First-principles data

formula; case; functional; remark; shift of the onset of the O K-edge absorption (relative to the same atom without the defect) [eV]; shift of the centroid of the O K-edge absorption (relative to the same atom without the defect) [eV]
amorphous InGaZnO4 (cooled at 270 K/ps); "O atom (of a hydroxyl; neighbours Zn at 2.03 Å (which has 4 O), Zn at 2.07 Å (4 O), In at 2.33 Å (6 O); H at 0.965 Å; 0.97 Å from the defect) at interstitial H (charge +1; as a hydroxyl; nearest metals Zn at 2.6 Å, Zn at 2.6 Å, Zn at 2.7 Å, In at 2.9 Å and Ga at 3.1 Å)"; LAK with a full core hole on r2SCAN geometries; "such values missed their lab check; a learned potential made the glass"; 1.08; 0.67